Crystal & Symmetry & Case & Functional & Remark & Result \\
\hline
parallel bilayer of GaS on H-MoTe2 in AbA AbbA stacking & - & stacking listed bottom to top, anions in uppercase, layers strained to a common in-plane lattice constant & HSE06-D3(BJ) on r²SCAN+rVV10 geometries & not checked against measurements; sensitive to the layer spacing, which this method didn't relax & energy relative to AbA BccB stacking 126.92 meV per unit cell \\
gaseous Hf(MeCp)2 & - & name: bis(methylcyclopentadienyl)hafnium & ωB97M-V//ωB97X-D3(BJ) & not checked against measurements; a ground state's spin is unsure; more diffuse functions might bind the anion more & adiabatic electron affinity 0.10 eV \\
a-InGaZnO₄ model prepared by cooling at 270 K/ps & - & Ga atom (bonded to 4 O; 3.23 Å from the defect) at an O vacancy holding one H (charge -1; as H on metal; the missing O was bonded to 2 In and 2 Zn; nearest metals Zn at 1.7 Å, Zn at 1.9 Å, In at 2.7 Å, In at 2.7 Å and Ga at 3.2 Å) & LAK on r²SCAN geometries & such values missed their lab check; a learned potential made the glass; metals trap two of the electrons, and in HSE06 such forms are almost never as stable as charge +1; includes a lasting rearrangement of the glass & ⁷¹Ga quadrupolar coupling constant C_Q 26.3 MHz \\
bare α-Al2O3(0001) & - & ordered monolayer of the thiol C6H5F9S (R-SH → RS* + H*, R = 1H,1H,2H,2H-perfluorohexyl, H* on a surface anion), 2.56 molecules per nm², 1 per cell & r²SCAN+rVV10 on rev-vdW-DF2 geometries & not checked against measurements & reaction energy per molecule relative to the uncoated surface and gas-phase molecules (negative = favorable) -2.50 eV \\
α-quartz silicon dioxide & - & aluminum–vacancy defect pair (Al_Si–V_O), charge-state-specific ground-state geometry & HSE06 & not checked against measurements & relaxation volume at charge +1, Fermi level at the top of the valence band 6.2 Å³; defect relaxation volume in charge state +1 at E_F = E_CBM 23.0 Å³; change in formation energy per unit tensile biaxial strain in the (001) plane for charge state +1 with the Fermi level at the valence band maximum -26 meV/%; strain sensitivity of the defect formation energy under [100] uniaxial tensile stress, signed minimum over orientations (q = +1, Fermi level at VBM) -22 meV/%; strain coefficient of the formation energy (tension positive) for uniaxial loading along [100] with free lateral relaxation, most positive over orientations, charge +1, Fermi level at E_V -6 meV/% \\
amorphous In-Ga-Zn oxide (In:Ga:Zn = 3:1:1) & - & In atom (neighbours O at 2.07, 2.07, 2.16, 2.19 and 2.37 Å; nearest metal In at 3.32 Å; 2.62 Å from the defect) at an O vacancy (charge +1; the missing O was bonded to 4 In; nearest metals In at 2.1 Å, In at 2.2 Å, In at 2.6 Å, In at 2.6 Å and In at 3.7 Å) & HSE06 on r²SCAN geometries & not checked against measurements; a learned potential made the glass; the structure isn't a minimum in HSE06; it may ionize in a larger cell; this method's Ga and In couplings were 30 to 70% too small in two measured radicals; the isotropic part lacks core polarization; this form is never the stable one in HSE06 & isotropic ¹¹⁵In HFCC 138 MHz; principal value of A(¹¹⁵In) with the smallest magnitude 135 MHz; intermediate-magnitude principal value of the ¹¹⁵In hyperfine tensor 136 MHz; largest-magnitude principal value of the ¹¹⁵In hyperfine tensor 143 MHz \\
fluorine-functionalized amorphous HfO₂ at a coverage of 6.7 F/nm² & - & aniline adsorbed, slab cell with a surface area of 1.19 nm² & ωB97M-V//r²SCAN+rVV10 & not checked against measurements; includes a rearrangement of the surface; one patch of a glass that a learned potential made; the slab has a lower form & molecular ΔE_ads (negative for binding) -1.56 eV \\
rock-salt zirconium mononitride & - & manganese substituting for zirconium & PBEsol & not checked against measurements & elastic dipole P, with P_ij = P δ_ij (positive for expansion of the host) -4.0 eV \\
OsAl & Pm-3m & nitrogen interstitial defect, energetically preferred site, N with 2 Al and 4 Os neighbors, NH₃ as the N source, H₂ released & r2SCAN & not checked against measurements & heat of solution without zero-point correction 2.02 eV; ZPE-corrected solution energy 1.61 eV \\
two CsCl-type RuSi(110) electrodes joined by 6.7 O atoms per nm² & - & stacking from bottom to top, close-packed rows parallel & PBEsol + Landauer transport & the same calculation in r2SCAN missed its lab check on sharp joins of pure metals; an idealized interface; a lower structure may exist & specific resistance 6.02 fΩ m²; mean probability of electron backscattering at the interface 73.2 %; Landauer conductance per unit area 0.1216 ×10¹⁵ S/m² \\
O interstitial in amorphous In-Ga-Zn-O (In:Ga:Zn = 1:3:6) & - & site that at defect charge 0 hosts a peroxo group, with two O–Zn bonds of 1.96 and 1.98 Å from one O and two of 2.01 and 2.07 Å from the other & HISS & a learned potential made the glass; not checked against measurements, and a related check on crystals missed; a single hole may be bound too weakly; one site in one model; includes a lasting rearrangement of the glass & effective electron correlation energy (U) -0.61 eV \\
amorphous 10:1:1 indium-gallium-zinc oxide & - & O atom (neighbours Ga at 2.05 Å (which has 6 O), In at 2.13 Å (6 O), In at 2.15 Å (5 O), In at 2.19 Å (6 O)), pristine structure from quench run 3, 1 eV line broadening, absolute energy scale set by the measured peak of ZnO & r²SCAN with a full core hole & such values missed their lab check; a learned potential made the glass & onset energy of the oxygen K-edge NEXAFS spectrum at the 0.25 Mb level 531.94 eV; spectral centroid E_c of the oxygen K-edge absorption in the range 528 to 548 eV 538.54 eV; O K-edge XAS peak position (1st of 3 peaks) 533.4 eV; hν at the 2nd of 3 O K-edge absorption maxima 535.7 eV; energy position of peak 3 of 3 in the O K-edge absorption spectrum 539.4 eV \\